Computed values

Compound, Space group, Method, Shear modulus [GPa], Young's modulus E [GPa], Poisson's ratio (μ), Density [g/cm3], K [GPa], Universal anisotropy factor AU, measured
Ag2 Sc3 Zr1, P4/mmm, r²SCAN, 38.0, 98.6, 0.30, 5.77, 81.4, 0.40, -
F1 In2 N1 Sr6, Fm-3m, r2SCAN+rVV10, 23.9, 58.9, 0.23, 4.50, 36.5, 0.49, -
Rb1 S2 Tb1, R-3m, r2SCAN+rVV10, 30.4, 75.6, 0.24, 4.72, 48.9, 0.61, -
Bi12 In1 Ir4, Im-3, r2SCAN+rVV10, 43.5, 112, 0.29, 12.2, 88.8, 0.48, -
Ni4 Sc1 Y1, F-43m, r²SCAN, 56.5, 149, 0.32, 7.17, 141, 0.26, -
Ca5 Ge6 Pd6, Im-3m, r²SCAN, 45.1, 114, 0.26, 6.26, 79.8, 0.05, -
α-zirconium diiodide, P2_1/m, r2SCAN+rVV10, 15.9, 39.9, 0.25, 5.94, 23.2, 5.6, -
Mn1 O6 Te1 Ti1, P-31c, r2SCAN+U, 57.8, 151, 0.31, 5.15, 119, 0.64, -
SrPdPt2Si2, P-3m1, r²SCAN, 44.3, 118, 0.33, 9.56, 109, 1.1, -
Mo1 Ru4 Zr5, P4/mmm, r²SCAN, 79.9, 209, 0.31, 9.04, 184, 0.39, -
La5 Si2 Zn1, I4/mcm, r²SCAN, 20.2, 52.4, 0.30, 5.86, 41.1, 0.56, -
dicesium disulfide, Immm, r2SCAN+rVV10, 2.6, 7.4, 0.42, 3.30, 13.9, 6.7, density 3.83 g/cm³